Computed values

Q: What does HSE give for near-interface C interstitial in the nitrided SiO2/4H-SiC(11-20) stack (2.3 Å into the 4H-SiC from interface 2, bonded to 1 C + 1 N + 1 Si at charge +2, bonded to 4 Si at charge -1) (remark: one site in one model; the defect moves or rebonds away from this site; its depth differs with its charge)?
A: The net spin magnetic moment in charge state -1 is 1 μB, the minimum bond length at the C atom (C–Si bond), charge state -1 is 1.861 angstrom, the atomic charge of C in the intrinsic atomic orbital basis, charge state -1 is -1.10 e and the highest Hirshfeld atomic spin density, on C, q = -1 is 0.34 μB.

Task: estimate the binary-encounter-Bethe (BEB) theory on G0W0 levels//ωB97X-D3(BJ) result for gaseous VO(NH2)3 (name: triamidooxovanadium) (remark: not checked against measurements).
Answer: maximum total electron-impact ionization cross section 14.2 Å² and electron ionization (EI) cross-section peak energy 82 eV

Q: What does binary-encounter-Bethe (BEB) theory on G0W0 levels//ωB97X-D3(BJ) give for gaseous AsHBr2 (name: dibromoarsine) (remark: not checked against measurements)?
A: The total electron-impact ionization cross section at 12 eV is 0.814 Å², the total electron-impact ionization cross section at 15 eV is 3.08 Å², the total electron-impact ionization cross section at 20 eV is 6.48 Å², the total electron-impact ionization cross section at 30 eV is 10.5 Å², the total electron-impact ionization cross section at 50 eV is 13.0 Å² and the total electron-impact ionization cross section at 70 eV is 13.0 Å².

Q: What does rev-vdW-DF2 give for an ordered monolayer of the sulfonic acid C10H5F17O3S (R-SO3H → RSO3* + ½ H2, R = 1H,1H,2H,2H-perfluorodecyl) on pristine (100) facet of Cu (2.63 molecules per nm², 1 per cell) (remark: not checked against measurements)?
A: The reaction energy per molecule relative to the uncoated surface and gas-phase molecules (negative = favorable) is -2.02 eV, the reaction energy per unit area relative to the uncoated surface and gas-phase molecules (negative = favorable) is -5.3 eV/nm² and the work function Φ of the uncoated substrate is 4.81 eV.

Q: What does r²SCAN+rVV10 give for a T-phase (P4mm) PbZr0.5Ti0.5O3 (001) layer between two grounded Au (001) contacts (16 cation planes thick, ending in (Zr,Ti)O2 below and PbO above, ordered alloy, fcc Au strained to fit the film, abrupt single-domain model, polarized toward the top interface, at the interface that the polarization points away from) (remark: not checked against measurements)?
A: The areal number density of film O to electrode Au contacts is 12.6 per nm², the shortest O(film)–Au(electrode) distance is 2.23 angstrom, the mean contact distance between the film's oxygen and the electrode's gold atoms is 2.24 angstrom, the areal number density of film Zr to electrode Au contacts is 12.6 per nm², the shortest Zr(film)–Au(electrode) distance is 3.16 angstrom and the mean contact distance between the film's zirconium and the electrode's gold atoms is 3.19 angstrom.

Q: What does ωB97M-V without VV10//ωB97X-D3(BJ) give for gaseous TiCl3(Me-amd) (name: trichloro(N,N'-dimethylacetamidinato)titanium)?
A: The molecular dipole moment is 6.86 D.

Q: What does rev-vdW-DF2 give for the transition state for diffusion of F into the Ru/Si-terminated CsCl-type RuSi(110) surface (the most weakly bound atom of an adsorbed layer of 5.5 F atoms/nm² (4 per cell), with the others left on the surface, between its most stable site on the surface and that 2.15 to 4.3 Å deep) (remark: the saddle leads to a state with a displaced host atom; the saddle leads to a state with another adatom moved)?
A: The lower of the two F vibrational frequencies perpendicular to the path (host atoms fixed) is 269 cm^-1 and the higher of the two F vibrational frequencies perpendicular to the path (host atoms fixed) is 324 cm^-1.

Task: estimate the harmonic transition-state theory on RPBE//rev-vdW-DF2 result for the reaction CH3OH* → CH3* + OH* on Si-terminated Mo5Si3(110) (remark: a structure isn't fully relaxed).
Answer: log10 of the rate constant of the forward reaction in s⁻¹ at 200 °C 5.1, log10 of the rate constant of the forward reaction in s⁻¹ at 300 °C 6.6, log10 of the rate constant of the forward reaction in s⁻¹ at 400 °C 7.7, log10 of the reverse rate coefficient in s⁻¹ per surface site at 300 °C, for unit coverages of the reacting species -5.4 and log10 of the reactive sticking probability at 300 °C -11.1